1. the reaction SiClI2* → SiI2* + Cl* on Ni-terminated δ-Ni2Si(100) (axes b < a < c): optB88-vdW//rev-vdW-DF2 (remark: the same calculation in rev-vdW-DF2 missed its lab check; a bond is so stretched that an adsorbate may be little more than its pieces; the barrier may be far too high, as the path may not begin at the reactant's lowest pose) transition-state energy relative to the adsorbed reactant 0.63 eV
2. zincblende SiGe, vacancy–P defect pair (V(Si)–P(Ge)), an ordered alloy, charge -1, spin 1, about C3v symmetry, nucleus: Si with 4 Ge at 2.40 Å, 6.17 Å from the atom with the most spin, mean of 3 alike: hybrid DFT (HSE06) (remark: the ground state is unsure; the isotropic part lacks core polarization) isotropic ²⁹Si hyperfine parameter A_iso -4.53 MHz, anisotropic part b of the silicon-29 hyperfine interaction (where A∥ = a + 2b) -0.67 MHz
3. the reaction RhH(PF3)4* → RhH(PF3)3* + PF3* on Rh(111) precovered with 5.1 P per nm², 1.57 nm² cell: rev-vdW-DF2 (remark: this method missed its lab check on clean surfaces' barriers) transition-state energy relative to the adsorbed reactant 0.95 eV, transition-state energy referenced to the vapour-phase reactant 0.40 eV
4. Si(100)-(2×1), with one OH and one H on each dimer, and every OH on the same side of the row, reacted CO (inserted into a surface Si-Si bond), coverage 0.85 per nm²: r²SCAN on r²SCAN+rVV10 geometries (remark: other products may be lower) ΔE_vac relative to the adsorbate-free surface 0.34 eV
5. diamond (C), NV center (V(C)–N(C)), most stable geometry for each charge state: HSEsol lowest principal elastic dipole moment at charge +1 and EF = Ev (positive sign: defect expands the lattice) -8.7 eV, middle eigenvalue of the elastic dipole tensor, charge state +1, EF at the valence band maximum (positive for lattice expansion) -8.7 eV, maximum eigenvalue of the elastic dipole tensor Pij for q = +1 and EF = E_VBM (positive = expansive) 12.9 eV
6. otherwise adsorbate-free Si(001) 2×1 surface with one P atom in the subsurface directly under the adsorption site, reaction SiH3* → SiH2* + H* (decomposition of an adsorbed fragment; the group's H moves to a surface Si atom that is three or more bonds from its site, and its Si atom bonds to a surface Si atom that is two bonds from its site) at the two atoms of one dimer (Si-SiH3 and Si-H), 2.36 nm² surface cell: rev-vdW-DF2//r²SCAN+rVV10 (remark: r2SCAN+rVV10 missed its lab check on barriers; a bare dimer is flat rather than buckled in some state; a lower path may exist; its electronic state is in doubt) E_act 1.01 eV, reverse activation energy 1.72 eV
7. hexagonal La2O3 (space group P-3m1), C-on-La substitution (C(La)), most stable geometry for each charge state: hybrid DFT (HSE06) (remark: not checked against measurements) Ω_rel for q = +1 with EF at the valence-band maximum 5.1 Å^3, trace of the relaxation volume tensor for q = +1, EF at the CBM 5.9 Å^3, slope of defect formation energy vs. (001) biaxial tensile strain, charge state +1, Fermi level at VBM 151 meV/%, strain derivative of the defect formation energy for uniaxial stress along [100] (tensile strain positive), charge state +1, EF at the VBM, minimum over defect orientations 19 meV/%, formation energy change per unit tensile strain under [100] uniaxial stress, highest value over orientations, q = +1, EF at the valence band maximum 29 meV/%
8. cuprite Cu2O, Zn interstitial (Zn(i)): DD-RSH-CAM (remark: this charge state isn't settled) nearest-neighbour distance dNN of Zn (neighbour: O), charge +1 2.26 Å, nearest-neighbour distance dNN of Zn (neighbour: O), charge 0 2.38 Å
9. 4H-SiC, F–vacancy defect pair (F(i)–V(Si)), 4H polytype, charge 0, spin 3/2, on the hexagonal site of Si, about Cs symmetry, nucleus: Si with 4 C at 1.83 to 1.90 Å, 1.83 Å from the atom with the most spin, mean of 4 alike: r²SCAN on HSE06 geometries (remark: a state with opposed spins is lower; not HSE06's ground state; the isotropic part lacks core polarization) isotropic ²⁹Si hyperfine parameter A_iso 11.9 MHz, anisotropic part b of the silicon-29 hyperfine interaction (where A∥ = a + 2b) 0.15 MHz
10. wurtzite AlN, Si-on-N substitution (Si(N)), charge 0, spin 1/2, about C1 symmetry, nucleus: N with 4 Al at 1.88 to 1.91 Å, 3.13 Å from the atom with the most spin, mean of 2 alike: r²SCAN on HSE06 geometries (remark: in a test radical the isotropic part was over 25% off the all-electron value) a_iso(¹⁴N) 15.6 MHz, axial part b of the ¹⁴N hyperfine interaction (A∥ = a_iso + 2b) 3.91 MHz
11. a 6-layer stack of WSe2 in AbA BcB CaC AbA BcB CaC stacking, sites lettered from the bottom, anions in capitals: rev-vdW-DF2 (remark: not checked against measurements) atom-averaged electrostatic potential of layer 2 minus that of layer 1 (counting from the bottom) -42.8 mV, atom-averaged electrostatic potential of layer 3 minus that of layer 2 (counting from the bottom) -53.4 mV, atom-averaged electrostatic potential of layer 4 minus that of layer 3 (counting from the bottom) -53.3 mV, atom-averaged electrostatic potential of layer 5 minus that of layer 4 (counting from the bottom) -53.5 mV, atom-averaged electrostatic potential of layer 6 minus that of layer 5 (counting from the bottom) -62.1 mV
12. wurtzite ZnO (space group P63mc), N–Cu defect pair (N(O)–Cu(Zn)), charge +2, spin 1, about Cs symmetry, nucleus: Cu with 2 O at 1.85 Å and 1 N at 1.87 Å, part of the defect, 1.87 Å from the atom with the most spin: PBEsol on HSE06 geometries (remark: transition-metal guests' couplings missed their lab check; much of the isotropic part may be the PAW potential's error; the orbital term is left out, and may be large) A_iso(⁶³Cu) -129 MHz
13. TaC (space group Fm-3m), interstitial F, most stable site, F takes a site of C and pushes that atom out, F next to 6 Ta and 4 C, host C displaced off the lattice sites, F taken from F2 gas: PBEsol on rescaled r²SCAN geometries (remark: not checked against measurements) energy of solution ΔE_sol (ZPE not included) 2.88 eV, impurity solution energy after r2SCAN zero-point correction 2.90 eV
14. β-Ga2O3, Mg-on-Ga substitution (Mg(Ga)), charge +1, spin 1, on the Ga site with 6 O at a mean 2.00 Å, about C1 symmetry, nucleus: Ga with 4 O at 1.81 to 1.90 Å, 3.34 Å from the atom with the most spin: r²SCAN on HSE06 geometries (remark: the sign means little, as η is near 1) CQ(⁶⁹Ga) -26.3 MHz
15. SiO2/Si(001) interface at a compressive biaxial strain of 1.5%, Si atom (bonded to 1 H at 1.58 Å and 3 Si at 2.30 to 2.33 Å; bonded to the added H; 7.5 Å into the Si from the interface) at interstitial H (charge +1; 8.1 Å into the Si from the interface) in a stack: hybrid DFT (HSE06) (remark: one small model of the interface) ground-state IAO charge of Si 0.22 e
16. isolated Ti⁰–Kr⁰ atom pair, head-on approach along the lowest potential curve found, at the stated c.m. energy: scalar-relativistic ωB97M-V (remark: not checked against measurements) minimum internuclear distance at a collision energy of 1000 eV 0.554 Å, minimum internuclear distance at a collision energy of 3000 eV 0.384 Å
17. BH3 adsorbate on the (101) surface of α-cristobalite SiO2 with a single silanol coverage of 4.9 per nm², molecular adsorbate, areal density 0.61 nm⁻²: ωB97M-V//r²SCAN+rVV10 (remark: the same calculation in r2SCAN+rVV10 missed its lab check; counts from the monomer, though the vapour can be largely dimers) E_ads (negative for stable adsorption) -0.84 eV
18. Si occupying one Hf lattice site in an orthorhombic-phase Hf0.5Zr0.5O2 stack with TiN(111) top and bottom electrodes and excess O at an areal density of 5.6 nm⁻², interface 1, 2.0 Å from the electrode's outer plane, site bound to 7 O, 6.3×10¹³ /cm²: LAK (remark: one site in one model; the defect moves or rebonds away from this site; not checked against measurements) formation energy E_f with EF set by the electrode (Si and hcp Hf references) 2.73 eV
19. aminated m-HfO2(001) (3.8 μ-NH2 and 3.8 μ-OH per nm²), reaction SiMe3(NMe2) → SiMe3* + NMe2* (SiMe3(NMe2) = (dimethylamino)trimethylsilane), 1.06 nm² supercell: optB88-vdW//r²SCAN+rVV10 (remark: r2SCAN+rVV10 missed its lab check on barriers; the slab has a lower form) Ea from the adsorbed state 1.10 eV, ETS − E(separated reactants) 0.28 eV
20. bare CoSi2(111), ending in a Si-Co-Si trilayer, surface Co atom (bonded to 7 Si, and to Cl of the adsorbate; 0.5 Å below the adsorbate-free surface's top heavy atom) beside adsorbed atomic Cl, coverage 0.91 per nm²: r²SCAN on r²SCAN+rVV10 geometries ground-state Bader charge of Co -0.75 e, Bader charge of Co with the core hole (hole charge included) -0.51 e
21. amorphous In-Ga-Zn oxide (In:Ga:Zn = 5:1:6), O atom (neighbours Ga at 1.86 Å (which has 4 O), Zn at 2.03 Å (3 O), In at 2.15 Å (6 O), Zn at 2.45 Å (5 O); 3.5 Å from the defect) at an O vacancy holding one H (charge -1; as H on metal; the missing O was bonded to 2 In and 2 Zn; nearest metals Zn at 1.8 Å, In at 2.0 Å, Zn at 2.3 Å, In at 2.7 Å and In at 3.7 Å): HSE06 ΔSCF on r²SCAN geometries (remark: not checked against measurements; a learned potential made the glass; it may ionize in a larger cell; metals trap two of the electrons, and in HSE06 such forms are almost never as stable as charge +1; without the cell's charged background, about 0.2 eV higher per unit of positive charge) O 1s core-level binding energy shift relative to the O average in the defect-free film -0.51 eV
22. gas-phase reaction La(iPr-fmd)3 + NH3 → La(NH2)(iPr-fmd)2 + HiPr-fmd, iPr-fmd: N,N'-diisopropylformamidinato: PBE0-D3(BJ) imaginary frequency of the transition state (absolute value) 730 cm⁻¹, RTS(N-H) for bond breaking 1.421 Å, RTS(La-N) for bond breaking 3.366 Å, r‡(N···H), forming 1.195 Å, r‡(La···N), forming 2.480 Å
23. lanthanum telluride La2Te5 (space group Cmcm), setting with a shortest and b longest: DFT (r2SCAN) (remark: without dispersion, so weakly bound layers or chains may lie too far apart) lattice parameter along the a axis 4.485 Å, b-axis lattice constant 45.900 Å, unit-cell parameter c 4.485 Å
24. electron-impact ion-pair formation from gas-phase InH2(NH2) yielding InH2⁺ and NH2⁻: CCSD(T)//ωB97X-D3(BJ) (remark: not checked against measurements) thermochemical threshold at 0 K 9.27 eV
25. the gas-phase reaction In(NMe2)3 + H2S → In(NMe2)2(SH) + HNMe2: ωB97M-V imaginary frequency of the transition state (absolute value) 290 cm⁻¹, RTS(S-H) for bond breaking 1.448 Å, RTS(In-N) for bond breaking 2.114 Å, r‡(N···H), forming 1.679 Å, r‡(In···S), forming 2.863 Å
26. reaction Rh(acac)2* → Rh(acac)* + acac* on Si-terminated MnP-type RhSi(011) (axes b < a < c), acac: acetylacetonate: optB88-vdW//rev-vdW-DF2 (remark: the same calculation in rev-vdW-DF2 missed its lab check) transition-state energy relative to the adsorbed reactant 0.43 eV
27. the gas-phase reaction MoOCl4 + NH3 → MoOCl3(NH2) + HCl: transition-state theory on ωB97M-V (remark: not checked against measurements; the barrier from the reactants' complex may be much higher) log10 of the rate per molecule in s⁻¹ at a co-reactant partial pressure of 100 Pa and 200 °C -4.9, log10 of the rate per molecule in s⁻¹ at a co-reactant partial pressure of 100 Pa and 300 °C -3.6, log10 of the rate per molecule in s⁻¹ at a co-reactant partial pressure of 100 Pa and 400 °C -2.7
28. Al(111) at zero adsorbate coverage, etch step HCl(g) → Cl (on 1 Al) + H (on 3 Al) (HCl breaking its H-Cl bond), 1.10 nm² surface cell: r²SCAN+rVV10 (remark: not checked against measurements) adsorption energy before reaction (negative if bound) -0.18 eV, reaction energy with the separated reactants as the zero of energy -1.15 eV
29. slab model of the orthorhombic Pca21 Hf0.5Zr0.5O2 (100) surface (free-standing, 4 cation layers), c as the polar axis, Hf and Zr alternating plane by plane, 2 O removed from each face of the 26 Å² slab cell with 2 F added for each one: r²SCAN+rVV10 (remark: not checked against measurements) polar displacement at the film center normalized to the bulk value (along the bulk polar direction) 101 %, modulus of the in-plane polar displacement uIP (cations relative to anions, slab centre) 0.291 Å, polar displacement of cations relative to anions at the film center, toward the positive surface 0.006 Å
30. aqueous conversion of [Sc(H2PO4)(H2O)5]²⁺ (octahedral, singlet, ligand bound by 1 phosphoryl O, protonated at phosphoryl O ×2) to [Sc(H2PO4)(H2O)7]²⁺ (square antiprismatic, singlet, ligand bound by 1 phosphoryl O, protonated at phosphoryl O ×2), balanced by liquid water; ligand, in any protonation state: phosphate: ωB97M-V/SMD//B3LYP-D4 with 12 explicit outer waters and a learned potential's vibrations (remark: not checked against measurements; unsure by about 10 kJ/mol) ΔG°(25 °C) 2.0 kJ mol⁻¹
31. adsorbate-free Mo (110) facet, F atom (in F4Mo; bonded to Mo, and to Mo of the surface; one of 3 alike) of reacted MoF6 (split into F4Mo (on Mo) and 2 × F (on Mo)), 0.89 nm⁻² coverage: r²SCAN on r²SCAN+rVV10 geometries (remark: other products may be lower) ground-state Bader charge of F -0.70 e, Bader charge of F with the core hole (hole charge included) -0.04 e, Bader electrons gained by the adsorbate upon core-hole creation (overestimates the charge transfer) 0.65, range of initial-state F 1s core-level shifts among like atoms (max − min) 0.33 eV
32. gas-phase formation of TiClI3 and HI from TiI4 and HCl by protonolysis: ωB97X-D3(BJ) r(Ti–Cl) for the bond formed in the first product 2.15 Å, MBO(Ti–Cl) for the new bond in the first product 1.23, Hirshfeld atomic charge of titanium in product 1 0.23 e, new H–I bond length in the second product 1.61 Å, Mayer bond order (MBO) of the newly formed H–I bond in the second product 0.99